| compound | system | functional | remark | result |
|---|---|---|---|---|
| polar orthorhombic (Pca21) ZrO2 with 12.5% Ge on the cation sites, the dopants clustered on neighbouring sites | fully relaxed (zero stress), Zr28Ge4O64 supercell, single ferroelectric domain, Voigt axes 1 ∥ long lattice vector and 3 ∥ P counted from fluorite | r²SCAN | not checked against measurements | effective piezoelectric coefficient d33,f of a clamped film along c -5.07 pm/V |
| polar orthorhombic (Pca21) Hf0.5Zr0.5O2 with Y on 6.25% of the cation sites and compensating vacancies on 1.56% of the O sites | (001)-oriented film, ε = 0% (biaxial), one Hf15Zr15Y2O63 special quasirandom structure, monodomain, x1 along the long cell axis, x3 along P referenced to fluorite | r²SCAN | not checked against measurements | effective thin-film piezoelectric coefficient d33,f (substrate-clamped, along the surface normal) -3.29 pm/V |
| polar orthorhombic (Pca21) ZrO2 with Al on 12.5% of the cation sites and Ta on 12.5% of the cation sites | stress-free, one quasi-random Zr24Al4Ta4O64 cell, single domain, axis 1 the long one and 3 along the polarization as counted from fluorite | PBEsol | not checked against measurements | effective piezoelectric coefficient d33,f of a clamped film along c -5.74 pm/V |
| Mg and Ta co-doped wurtzite AlN (25% and 12.5% of cation sites, respectively) | (0001) monodomain film, in-plane biaxial strain +3%, a single quasi-random Al30Mg12Ta6N48 configuration | r2SCAN+rVV10 | this method missed its lab check; functionals disagree widely | effective thin-film piezoelectric coefficient d33,f (substrate-clamped, along the surface normal) 25.54 pm/V |
| polar orthorhombic (Pca21) HfO2 with Sr on 3.12% of the cation sites and compensating vacancies on 1.56% of the O sites | (111) film at +1% biaxial strain, one quasi-random Hf31SrO63 cell, single domain, axis 1 the long one and 3 along the polarization as counted from fluorite | LDA | not checked against measurements | effective thin-film piezoelectric coefficient d33,f (substrate-clamped, along the surface normal) -1.31 pm/V |
| polar orthorhombic (Pca21) Hf0.5Zr0.5O2 with Ge on 6.25% of the cation sites | (111) film at -1% biaxial strain, one quasi-random Hf15Zr15Ge2O64 cell, single domain, axis 1 the long one and 3 along the polarization as counted from fluorite | LDA | not checked against measurements | effective thin-film piezoelectric coefficient d33,f (substrate-clamped, along the surface normal) -3.35 pm/V |
| Zn and Zr co-doped wurtzite GaN (8.33% and 8.33% of cation sites, respectively) | (0001) monodomain film, in-plane biaxial strain -2%, a single quasi-random Ga40Zn4Zr4N48 configuration | LDA | the same calculation in r2SCAN+rVV10 missed its lab check | effective thin-film piezoelectric coefficient d33,f (substrate-clamped, along the surface normal) 2.36 pm/V |
| wurtzite GaN with B on 4.17% of the cation sites | (0001) film at +2% biaxial strain, one quasi-random Ga46B2N48 cell, single domain | LDA | the same calculation in r2SCAN+rVV10 missed its lab check | effective thin-film piezoelectric coefficient d33,f (substrate-clamped, along the surface normal) 2.69 pm/V |